CH2CHC(O)CHCC_ads on rhodium (211) | rev-vdW-DF2 | closest C(ads)–Rh(surf) contact 1.97 Å | closest O(ads)–Rh(surf) contact 2.08 Å | largest C-C bond length inside the adsorbate 1.47 Å | C–O bond distance in the adsorbate 1.29 Å
CH3CHCHC(CH3)O adsorbed on Al/Rh-terminated RhAl(110) | rev-vdW-DF2 | closest C(ads)–Rh(surf) contact 2.21 Å | closest O(ads)–Al(surf) contact 1.82 Å | largest C-C bond length inside the adsorbate 1.52 Å | C–O bond distance in the adsorbate 1.35 Å